Compound & Space group & Case & measured & Method & Remark & Result \\
\hline
GaAl$_2$BSb$_4$ & No. 25 & - & - & DFT-HSE06 & - & calculated smallest direct gap 0.776 eV \\
NbRu$_2$In & No. 225 & on the lattice of HfRu2In & - & HISS & doubtful & calculated smallest direct gap 1.046 eV \\
AlPSiS & P3m1 & - & - & optB88-vdW & - & calculated smallest direct gap 2.072 eV \\
Ga$_3$AlPSb$_3$ & No. 8 & +1% biaxial strain in the (010) plane & - & DFT-PBEsol & doubtful: the gap is so narrow that the bands may be crossed or inverted & calculated smallest direct gap 0.049 eV \\
Sc$_2$AlF$_9$ & No. 164 & -2.4% biaxial strain in the (0001) plane, other dimensions held & - & DFT-HSE06 & - & calculated smallest direct gap 9.294 eV; strain-induced change in total energy 14.28 meV atom⁻¹; ⟨σ$_∥$⟩ (tension positive) -6.158 GPa \\
PbGe2SSeTe & I4mm & on the lattice of Sn2PbSSeTe & - & DFT-r2SCAN & - & calculated smallest direct gap 1.076 eV \\
Rb$_2$LiInF$_6$ & No. 225 & - & - & HSE12 & - & calculated smallest direct gap 8.454 eV \\
Lu2Zr2O7 & C2/m & - & - & r2SCAN+rVV10 & - & calculated smallest direct gap 4.702 eV \\
HgGa$_2$S$_2$Se$_2$ & No. 5 & +1.5% shear strain between [100] and [010] & - & DFT-HSE06 & - & calculated smallest direct gap 2.152 eV \\
yttrium sulfide & No. 15 & on the lattice of Sc2S3 & unstrained Y2S3 (monoclinic, P21/m): band gap = 2.58 eV & HISS+SOC & - & calculated smallest direct gap 2.401 eV \\
RbNaTl$_2$BrCl$_3$ & No. 6 & - & - & DFT-HSE06 & - & calculated smallest direct gap 4.287 eV \\
PbSnTe2 & R3m & +2.4% uniaxial strain along [1-100] & - & DFT-HSE06 & - & calculated smallest direct gap 1.411 eV; strain-induced change in total energy 2.259 meV atom⁻¹; tension-positive uniaxial stress 0.864 GPa \\